Simulation summary

crystal; space group; case; theory; remark; result
orthorhombic zinc germanium nitride; -; -; PBE+D3; -; reciprocal of the direction-averaged inverse hole effective mass 0.455 m_e
CdHgPCl; Pmm2, no. 25; +2.4% biaxial strain in the (010) plane, other dimensions held; PBEsol+D3; doubtful; reciprocal of the direction-averaged inverse hole effective mass 0.500 m_e
ordered Si₀.₅Ge₀.₅; Cm, no. 8; +2.4% uniaxial strain along [010]; DFT (LDA); -; reciprocal of the direction-averaged inverse hole effective mass 0.132 m_e
GaAl₂N₃; P3m1, no. 156; +1% biaxial strain in the (0001) plane, other dimensions held; DFT-PBE; -; "reciprocal of the direction-averaged inverse hole effective mass 0.718 m_e; strain energy 3.036 meV atom⁻¹; average in-plane stress (tensile positive) 4.535 GPa"